First-principles data

Within r2SCAN, an O atom (bonded to 2 Ga and 1 Zn; 3.05 Å from the defect) at interstitial H (charge -1; as a hydroxyl; nearest metals Zn at 2.5 Å, Zn at 2.5 Å, In at 2.6 Å, Ga at 2.7 Å and Ga at 2.9 Å) in InGaZnO4 (amorphous, low density, 5.53 g/cm³) (remark: not checked against measurements; a learned potential made the glass; metals trap two of the electrons, and in HSE06 such forms are almost never as stable as charge +1; without the cell's charged background, about 0.2 eV higher per unit of positive charge; with the core hole its sign may differ) is found to have an initial-state O 1s core-level shift (CLS) from the mean O binding energy in the defect-free film of 0.58 eV and a ΔEB(O 1s, initial state) with respect to the same site in the defect-free cell of 0.29 eV.